DFT results

LiAuHg4In2S8 [Pm] was studied in DFT (PBEsol), where its formation enthalpy equals -0.41 eV atom⁻¹.

Within rVV10, In substituting for Si (InSi) in akimotoite (MgSiO₃) (1-in-8 replacement) is found to have a total spin moment per cell of 0.999 μB and a largest local magnetic moment (spin contribution) of 0.086 μB.

InAgCu₆Ni₄Sn₄ [C2/m] was studied in OFR2, where its density of states within about 0.4 eV of the Fermi energy equals 0.358 states/eV per atom.

Within HSE06 hybrid DFT, Sb₄In₂Se₇SCl₂ [P1] (remark: doubtful: it includes the strain energy of another functional's geometry) is found to have a mixing enthalpy with respect to C2/m Sb₂InSe₄Cl and C2/m Sb₂InS₄Cl of 13.34 meV atom⁻¹.

Fe substituting for Cr (FeCr) in CrRu₂Sn [R3̄m] (1-in-8 replacement) was studied in MGGAC, where its spin polarization ratio near the Fermi energy equals 15.26 %, its total spin moment per cell equals 2.458 μB and its largest local magnetic moment (spin contribution) equals 3.443 μB.

Within DFT (PBEsol), HfZr₃Ru₄Co₁₆ [P4̄3m] is found to have a formation enthalpy of -0.17 eV atom⁻¹.

Within DFT (PBEsol), BiSb₃Te₆ [P2₁/m] is found to have a cell parameter a of 12.57 Å, a unit-cell edge length b of 4.261 Å, a c-axis lattice parameter of 13.06 Å, a ρ of 6.699 g/cc, a mean NN distance of 2.944 Å and an interaxial angle β in the conventional cell of 108.2 °.

A neutral Br monovacancy (VBr) in a sheet of ScOBr (24-site supercell) was studied in TASK (remark: doubtful), where its EA equals 3.31 eV.